Simulation summary

Formula	Space group	Case	Method	Remark	Result
AgAs4Cu3La2	#115	neutral O_i, relative to the pure elements, supercell of 30 atoms	r2SCAN+D3(BJ)-ATM	-	E_form -2.1 eV
Cd3Se4Sn	#121	(100) slab, 15.6-Å-thick slab	r2SCAN+D3(BJ)	-	ionisation energy 5.2 eV
ordered Ga0.6Al0.4P	#44	(100) slab, 5.8-Å-thick slab	r²SCAN	-	CBM depth below vacuum 5.0 eV
BiHf2Pd9	#123	neutral Hf_Pd (site 2 of 4), relative to the pure elements, supercell of 24 atoms	r2SCAN+SOC	doubtful: it includes the strain energy of another functional's geometry	E_form 2.3 eV
P4Rh7Sc3	#12	-	HSE06	-	N(E) within ~0.4 eV of EF 0.376 states/eV per atom
Ca2O4Sn	#55	Rh_Ca, substituted fraction x = 1/8	vdW-DF-cx	doubtful: it includes the strain energy of another functional's geometry	substitution energy 7.8 eV
Y3Au3Ag3InGa2	Imm2	-	r²SCAN	-	computed band gap 0.0 eV
Al8Ir2V	#71	(001) slab, 16.6-Å-thick slab	LDA	-	work function 4.9 eV
K2O6Si2Zn	#20	S_O (site 4 of 4), substituted fraction x = 1/24	HSE06	-	substitution energy 2.6 eV
CoNi2Cu2Al5	P4mm	(110) surface, 6.1 Å film	HSE06	doubtful: it includes the strain energy of another functional's geometry	surface energy 1.4 J/m²
Cl3K	#2	S_Cl (4-fold site), substituted fraction x = 1/24	LDA	doubtful: it includes the strain energy of another functional's geometry	substitution energy 1.4 eV
Co8Ni4PdPt3	#156	-	r²SCAN	doubtful: it includes the strain energy of another functional's geometry	mixing energy relative to NiCo2Pd and NiCo2Pt in the P3m1 structure -1.851 meV atom⁻¹
Ge2I6Mg	#12	two-dimensional (2D) nanosheet, 2-layer	LDA	-	CBM depth below vacuum 3.8 eV
Ba3Ge2Mg	#72	(100) slab, 11.5-Å-thick slab	BEEF-vdW	-	work function 2.9 eV
CdI4V	#12	two-dimensional (2D) nanosheet, 1-layer-thick film	rVV10	-	cleavage energy 0.3 J/m²
Cr2N5NbTi2	#107	neutral Vac_Cr (site 2 of 2), supercell size: 50 atoms	PBEsol+DMFT	not the ground state	long-time d-shell moment in the paramagnet (maximum over sites) 2.798 μ_B; largest instantaneous d-shell magnetic moment 3.061 μ_B
BiSSc2	#166	-	HSE06	-	N(E) within ~0.4 eV of EF 0.394 states/eV per atom
Fe2Co	P-3m1	(11-20) surface, 7.9 Å film	v2-sregTM	-	N(E) within ~0.2 eV of EF 0.624 states/eV per atom; degree of spin polarisation around EF -47.17 %; maximum atom-resolved spin moment 2.841 μ_B
TiPt2Al	P4/mmm	neutral Ti vacancy, 32-atom cell	r2SCAN+SOC	-	N(E) within ~0.4 eV of EF 0.662 states/eV per atom
Mo5Ta3	#139	(100) slab, 6.7-Å-thick slab	HSE06	-	computed band gap 0.0 eV
O4SnV	#65	-	PBEsol	-	Debye temperature derived from elastic moduli 633.5 K
Te4O9	R-3	Ag substituting for Te (6-fold site), 1 in 8	r2SCAN+D3(BJ)	-	computed width of the largest electronic gap close to EF 1.732 eV; computed highest occupied to lowest unoccupied eigenvalue gap 0.000 eV
C7GeSi6Sn2	#8	neutral Vac_Si (site 3 of 6), supercell size: 32 atoms	PBEsol	doubtful: the cell, or its vacuum, may be too small for this result	N(E) within ~0.4 eV of EF 0.196 states/eV per atom
BaPd4SnP2	P4/mmm	neutral P vacancy, 32-atom cell, from the pure elements	r²SCAN	-	E_form 1.6 eV